amorphous phase of In-Ga-Zn-O with 3:1:1 cation stoichiometry, In atom (bonded to 6 O; 3.85 Å from the defect) at an O vacancy (charge 0; the missing O was bonded to 2 In and 2 Zn; nearest metals Zn at 1.4 Å, Zn at 1.5 Å, In at 2.4 Å, In at 2.6 Å and Zn at 3.6 Å) by HSE06 on r²SCAN geometries (remark: such values missed their lab check, which had only other elements; a learned potential made the glass) → ¹¹⁵In quadrupolar coupling constant C_Q 154 MHz
Mo3Si (space group Pm-3n), Be migration by the vacancy mechanism, on Mo's site, paired with a vacancy of Mo by optB86b-vdW on r²SCAN geometries (remark: not checked against measurements) → solute–vacancy binding energy (positive = attractive) 0.04 eV
InN in the P63mc structure containing 4.5×10²⁰ germanium impurities per cubic centimeter on 1.39% of the indium lattice positions, neutral dopants arranged periodically, fixed undoped r2SCAN cell, without spin-orbit interaction by LAK on r²SCAN geometries (remark: not checked against measurements) → number of delocalised electrons contributed per dopant 1
amorphous phase of In-Ga-Zn-O with 1:3:6 cation stoichiometry, O atom (bonded to 4 Zn; 3.09 Å from the defect) at interstitial H (charge +1; as a hydroxyl; nearest metals Zn at 2.4 Å, Zn at 2.4 Å, Zn at 2.5 Å, Ga at 2.6 Å and Zn at 2.6 Å) by r2SCAN (remark: such values missed their lab check; a learned potential made the glass) → nuclear quadrupole coupling constant C_Q of ¹⁷O 2.10 MHz, quadrupole asymmetry parameter η 0.81
bond-breaking step N2O* → N2* + O* on chlorine-precovered ruthenium (0001), 5.9 Cl nm⁻², in-plane cell area 1.02 nm² by harmonic transition-state theory on RPBE//rev-vdW-DF2 (remark: the saddle is mainly another motion than the bond's breaking) → log10 k_fwd (s⁻¹) at 200 °C 1.3, log10 k_fwd (s⁻¹) at 300 °C 3.2, log10 k_fwd (s⁻¹) at 400 °C 4.5, log10 of the reverse rate constant in s⁻¹ at 300 °C, per site at unit coverages -19.0, log10 of the reactive sticking coefficient at 300 °C, neglecting site blocking by the layer -11.1
missing As atom near the Al2O3/GaAs(001) interface, As-terminated on the GaAs side, 3.6 Å into the GaAs from interface 1, the upper As-terminated (001) face of GaAs against Al2O3, at a site bonded to 4 Ga by HSE06 (remark: one site in one model; one charge is only metastable; the defect moves or rebonds away from this site; not converged with the cell's size; this method missed its lab check; includes rebonding) → vertical transition level relative to the valence band maximum of GaAs, q = -2 → -1 0.17 eV, Franck-Condon shift in the final state of the -2 → -1 charge transition 1.09 eV, ΔQ between the relaxed geometries of charge states -1 and -2 34.3 amu^½ Å
am-SiO2 with 4.1 F per nm² of surface, etch step (*O)SiF3 + CF3(g) → *O• + SiF3(CF3)(g) (CF3• breaking the last Si-O back bond, from the Si side; once the site has reacted with 1 HF), site with one Si atom initially bonded to three F (1.56, 1.56, 1.57 Å) and one O (1.60 Å), 1.45 nm² surface cell by HSE06-D3(BJ)//r²SCAN+rVV10 (remark: not checked against measurements; one patch of a glass that a learned potential made; one site of one small amorphous model; the surface is metastable, as it has a lower form) → ΔE_ads before reaction (negative if bound) -0.26 eV, energy of reaction between the separated reactants and the separated products 2.68 eV, reaction energy from the separated reactants to the adsorbed products, before desorption 2.41 eV, E_des(product) 0.27 eV
cubic copper (space group Fm-3m, no. 225), interstitial C paired with Ni substituting for Cu, separated by 1.78 Å, 4 host atoms adjacent to both, 5 Cu around C, 108-site supercell by r2SCAN → minimum C-Cu distance 1.91 Å